DD-PBE0 on HSE06 geometries gives substitutional tungsten on the hafnium site next to substitutional gallium on the hafnium site (W(Hf)–Ga(Hf)) in ordered Hf0.5Zr0.5O2 (space group Pc, monoclinic) (polar orthorhombic phase, Hf and Zr in alternate (001) planes, charge 0, spin 1/2, about C1 symmetry, nucleus: Zr with 7 O at 2.02 to 2.32 Å, 3.46 Å from the atom with the most spin) (remark: not checked against measurements; the sign means little, as η is near 1) a ⁹¹Zr quadrupole coupling constant C_Q of 25.2 MHz.

r²SCAN on HSE06 geometries gives C on O's site next to Cl on O's site in monoclinic ZrO2 (space group P21/c) (charge -2, spin 1/2, on the O site with 4 Zr at a mean 2.21 Å and the O site with 3 Zr at a mean 2.09 Å, about C1 symmetry, nucleus: Zr with 7 O at 2.06 to 2.29 Å, 5.55 Å from the atom with the most spin) (remark: not checked against measurements) a ⁹¹Zr quadrupole coupling constant C_Q of -25.1 MHz.

HSE06 gives interstitial H next to interstitial H in ZrSiO4 (space group I41/amd) (charge -1, spin 1/2, about C1 symmetry, nucleus: Zr with 8 O at 2.19 to 2.33 Å and 1 H at 2.31 Å, with the most spin) (remark: not checked against measurements; this charge is never the stable one) a ⁹¹Zr quadrupole coupling constant C_Q of -48.2 MHz and a η_EFG of 0.20.

HSE06 gives substitutional zirconium on the aluminum site next to substitutional yttrium on the aluminum site (Zr(Al)–Y(Al)) in α-alumina (charge -1, spin 1, about C1 symmetry, nucleus: Zr with 6 O at 2.09 to 2.22 Å, part of the defect and with the most spin) (remark: not checked against measurements; the sign means little, as η is near 1) a ⁹¹Zr quadrupole coupling constant C_Q of -27.3 MHz and a η_EFG of 0.97.

PBEsol on HSE06 geometries predicts that Zr on Al's site next to Zr on Al's site in wurtzite AlN (space group P63mc) (charge -1, spin 1/2, about Cs symmetry, nucleus: Zr with 5 N at 2.11 to 2.62 Å, part of the defect and with the most spin) (remark: not checked against measurements) has a ⁹¹Zr quadrupole coupling constant C_Q of 31.1 MHz.

HSE06 predicts that substitutional zirconium on the hafnium site next to substitutional indium on the hafnium site (Zr(Hf)–In(Hf)) in baddeleyite-type hafnium oxide (charge 0, spin 1/2, about C1 symmetry, nucleus: Zr with 7 O at 2.02 to 2.27 Å, part of the defect, 3.87 Å from the atom with the most spin) has a ⁹¹Zr quadrupole coupling constant C_Q of -27.6 MHz, a η_EFG of 0.32 and a spin-up minus spin-down electron count in the atom's Voronoi cell of -0.001 electrons.